Simulation summary

Task: estimate the r²SCAN result for huntite-type LaFe3B4O12 (-0.75% (0001) biaxial strain) (remark: not the ground state).
Answer: magnetic moment 0.75 μB per atom